DFT results

Formula	Space group	Case	Theory	Result
wurtzite gallium mononitride	-	+2.4% strain along [11-20], no Poisson relaxation	GFN1-xTB (tight binding)	strain energy 3.948 meV atom⁻¹; uniaxial stress (+ tensile, − compressive) 3.982 GPa
Y6Ge2TeSe3	#5	-	r2SCAN meta-GGA	average volume per atom 25.5 Å^3/atom